{"formula": "splitting of adsorbed CHOH into adsorbed COH and one hydrogen adatom on the silicon-terminated (210) face of HfSi (axis lengths b < c < a)", "xc": "RPBE//rev-vdW-DF2", "remark": "not checked against measurements", "ΔE_r (each adsorbed species calculated separately) [eV]": 0.52}
{"formula": "surface reaction Rh(CH₂CHCH₂)₃* + O* ⟶ Rh(CH₂CHCH₂)₂(CH₂CHCH)* + OH* on the Rh(111) slab", "xc": "RPBE//rev-vdW-DF2", "remark": "this method puts whole depositions too far uphill", "ΔE_r (each adsorbed species calculated separately) [eV]": -1.08}
{"formula": "SiO₂ in a low-density amorphous state", "case": "reaction Si-O + NH3 → Si-NH2 + H-O of one molecule with one Si-O bond, at one 1.63 Å bond picked for a low transition state and for a low product, with the attacked Si bonded to 4 O, and the leaving O to 2 Si at an angle of 160° to the bond", "xc": "rev-vdW-DF2 on r2SCAN+rVV10 geometries", "remark": "the same calculation in r2SCAN+rVV10 missed its lab check on reaction energies; the glass is a bond-switching model", "reaction energy relative to the gas-phase molecule and the pristine glass (negative = exothermic) [eV]": -0.04}
{"formula": "reaction SiH₂Cl₂* → SiHCl₂* + H* on Si-terminated NbSi₂(10-12) precovered with 3.9 N(CH₃)₂ per nm²", "case": "1.53 nm² cell", "xc": "rev-vdW-DF2", "remark": "not checked against measurements; an adsorbed state may be short-lived; it may split as it lands; the surface itself rearranges; the layer rearranges into a higher form than its reference, and a lower one may exist", "ΔE_r (each adsorbed species calculated separately) [eV]": -0.16}
{"formula": "methylated silica glass (SiCOH) with three Si atoms per methyl group (simulation cell Si₃₀C₁₀O₅₅H₃₀)", "case": "reaction Si-CH3 + H2S → Si-SH + CH4 of one molecule with one Si-CH3 bond, at one 1.84 Å bond picked for a low transition state, with the attacked Si bonded to 3 O and 1 C, and the leaving C to 3 H and 1 Si at angles of 111°, 111° and 111° to the bond", "xc": "rev-vdW-DF2 on r2SCAN+rVV10 geometries", "remark": "the same calculation in r2SCAN+rVV10 missed its lab check on reaction energies; the glass is a bond-switching model", "energy change on reaction (starting from the free gas and the empty glass, by-product lost to the gas phase, negative if energetically favoured) [eV]": -0.62}
{"formula": "reaction Mo(C6H6)2* + O* → Mo(C6H6)* + cyclo[CH(O)CHCHCHCHCH]* on Mo(111)", "xc": "RPBE//rev-vdW-DF2", "remark": "this method puts whole depositions too far uphill", "ΔE_r (each adsorbed species calculated separately) [eV]": -2.57}
{"formula": "otherwise clean AlN(10-10)", "case": "reaction SiH3* → SiH2* + H* (decomposition of an adsorbed fragment; the group's H moves to a surface Al atom that is three or more bonds from its site, and its Si atom bonds to a surface N atom that is two bonds from its site) at two bonded surface atoms (Al-H and N-SiH3), 1.23 nm² cell", "xc": "rev-vdW-DF2//r2SCAN+rVV10", "remark": "not checked against measurements", "ΔE [eV]": 0.93}
{"formula": "c-[C(CH₂O)CHCHCHCH]* + O* → c-[C(CHO)CHCHCHCH]* + OH* on Pt(111)", "xc": "rev-vdW-DF2", "remark": "not checked against measurements", "ΔE_r (each adsorbed species calculated separately) [eV]": -0.46}